Compound  Space group  System  Theory  Result
Au3GaSc4  R-3m  -  r²SCAN  Re ε_r at 633 nm wavelength 2.2; imaginary relative permittivity (2nk) at 633 nm 11
K3PtH5  P4/mbm  -  r²SCAN  compression modulus 20 GPa
C6H12PN3S  R3m  -  r2SCAN+rVV10  m_h* (ab plane) 3.7 m_0; c-axis hole effective mass 2.2 m_0
CuMg9O10  C2/m  -  r²SCAN  mass density 3.94 g/cm^3
Cl6MnNpTl  P-31c  -  r2SCAN+U+rVV10 shifted to the HSE06 gap  photon energy at which the direct absorption coefficient reaches 1 μm⁻¹ 3.91 eV; computed energy difference ΔE (absorption onset minus band gap) 0.24 eV; photon energy at which the direct absorption coefficient reaches 10 μm⁻¹ 4.68 eV; α_dir(589 nm) 0.00 per μm; ideal solar cell efficiency for a 0.5 μm thick absorber with direct absorption only 0.3 %
Al3Ge2PtZr3  P-62m  -  r²SCAN  formation energy -0.8 eV/atom
Sc(NO3)3·5H2O  P-1  -  r2SCAN+SOC  SOC-induced valence-band spin splitting 0.00 meV; VB spin-splitting coefficient α 0.00 eV Å; spin splitting of the conduction band 0.00 meV; spin-splitting parameter α of the conduction band 0.00 eV Å
Ti5FeCo6  Immm  -  r²SCAN  bulk resistivity times mean free path along the axis where the product is largest 19.8 ×10⁻¹⁶ Ω m²; spin polarisation of the current 18 %
Pd2PtZn8  C2/m  -  r²SCAN  Pd 4d PDOS at E_F (states/eV/Pd atom) 0.16; Pt 5d PDOS at E_F (states/eV/Pt atom) 0.22; Zn 3d PDOS at E_F (states/eV/Zn atom) 0.006
Sr3TaP4  Pnma  -  r2SCAN+rVV10  average Bader volume of Sr 19.8 Å³; average Bader volume of Ta 17.1 Å³; average Bader volume of P 32.3 Å³
PdCu5Zn6  Cmmm  -  r²SCAN  Pd 4d PDOS at E_F (states/eV/Pd atom) 0.17; Cu 3d PDOS at E_F (states/eV/Cu atom) 0.074; Zn 3d PDOS at E_F (states/eV/Zn atom) 0.007
Br2Cs2F4U  Immm  -  r2SCAN+U  minimum U–F interatomic distance 2.13 Å; minimum U–Br interatomic distance 2.88 Å; minimum Cs–F interatomic distance 3.44 Å
Cu2InSc  P6_3/mmc  -  r²SCAN  volume-normalised absorption cross-section of a small spherical particle in water over 400–700 nm 12 μm²/μm³; volume-normalised absorption cross-section of a small spherical particle in water over 700–1350 nm 4.2 μm²/μm³
AgGa8Pd2  C2/m  -  r²SCAN  volume-normalised absorption cross-section of a small spherical particle in water over 400–700 nm 9.0 μm²/μm³; volume-normalised absorption cross-section of a small spherical particle in water over 700–1350 nm 2.7 μm²/μm³
BaMg9In3  C2/m  -  r²SCAN  width of the energy range where the principal components of Re ε differ in sign 0.00 eV; interband ε_2 averaged over 800–2500 nm 63
Tl3Mg2VF9  P-3m1  -  r2SCAN+U  F 2p PDOS per atom integrated over occupied states 5.7; occupied F 2p band center relative to the valence band maximum -5.72 eV
Cl8Ga2Sr  P2/c  -  r2SCAN+rVV10  mean atoms-in-molecules (AIM) charge on Sr 1.65 e; mean atoms-in-molecules (AIM) charge on Ga 1.66 e; mean atoms-in-molecules (AIM) charge on Cl -0.62 e
SrBiO3  R-3  -  r²SCAN  formation energy -1.9 eV/atom
ordered GeSe1.5S0.5  Cm  -  r2SCAN+rVV10  absolute value of the nuclear quadrupole coupling constant of sulfur 28.4 MHz; frequency of the uppermost S NQR line 15.1 MHz
Ag5Cl2S4Sb  Amm2  -  r2SCAN shifted to the HSE06 gap  computed energy difference ΔE (absorption onset minus band gap) 0.17 eV; photon energy at which the direct absorption coefficient reaches 10 μm⁻¹ 2.55 eV; α_dir(589 nm) 3.2 per μm; ideal solar cell efficiency for a 0.5 μm thick absorber with direct absorption only 21.5 %
C4H5AgN4S2  P-1  -  r2SCAN+rVV10 shifted to the HSE06 gap  refractive index n at 38° from [010] (λ = 589 nm) 1.70; principal refractive index at 589 nm (24° from a) 1.99; RI at 589 nm (30° from the c axis) 2.14
AuMg2Pd2  C2/m  -  r²SCAN  unscreened Drude plasma energy 6.71 eV; lowest principal unscreened plasma frequency 6.16 eV; negative of the ratio of the real to the imaginary part of the permittivity at 633 nm 0.97; solar absorptance α_s (opaque) 29 %; T_vis of a 10 nm film 41 %; width of the energy range where the principal components of Re ε differ in sign 0.00 eV
Ba3GaSn3  C2/m  119Sn Mössbauer spectrum  r²SCAN  average isomer shift relative to CaSnO3 or SnO2 2.09 mm/s
Ag2Cr3S8Ta  P2/m  -  r2SCAN shifted to the HSE06 gap  index of refraction for c-polarized light (589 nm) 3.49; refractive index for 589 nm light polarised parallel to the b-axis 3.90; refractive index along the a axis at 589 nm 4.29
GeH2K3NO3  P-1  -  r²SCAN  11 component of the elastic stiffness tensor in Voigt notation 69.8 GPa; 12 component of the elastic stiffness tensor in Voigt notation 22.3 GPa; 13 component of the elastic stiffness tensor in Voigt notation 24.6 GPa; 22 component of the elastic stiffness tensor in Voigt notation 61.4 GPa; 23 component of the elastic stiffness tensor in Voigt notation 28.0 GPa; 33 component of the elastic stiffness tensor in Voigt notation 52.6 GPa
F12Mo3Rb2Tl  C2/m  -  r2SCAN+U shifted to the HSE06 gap  refractive index extrapolated to infinite wavelength 1.58; electronic part of the relative permittivity (ε_el) 2.49; real refractive index (589 nm) 1.60; Δn(λ → ∞) 0.034; Δn at 589 nm 0.034; reciprocal dispersive power 37
Cu2FeRh2  R-3m  -  r²SCAN  formation energy 0.0 eV/atom
Pd2Zn5  P4/mbm  -  r²SCAN  shortest Zn–Zn distance 2.62 Å; minimum Pd–Zn interatomic distance 2.64 Å
Al6Cu6Li  Immm  -  r²SCAN  reflectance trough wavelength 520 nm; reflectance R(λ_dip) 58 %
MnRhGe  Ima2  -  r²SCAN  bulk resistivity times mean free path along the axis where the product is largest 46.7 ×10⁻¹⁶ Ω m²; spin polarisation of the current 26 %
BaCdCu2F8  I422  -  r2SCAN shifted to the HSE06 gap  n_o(589 nm) 1.53; index of refraction for c-polarized light (589 nm) 1.55
InKO7P2  P2_1/c  -  r²SCAN  P 3p PDOS per atom integrated over occupied states 1.1; occupied P 3p band center relative to the valence band maximum -5.04 eV; O 2p PDOS per atom integrated over occupied states 5.0; occupied O 2p band center relative to the valence band maximum -2.63 eV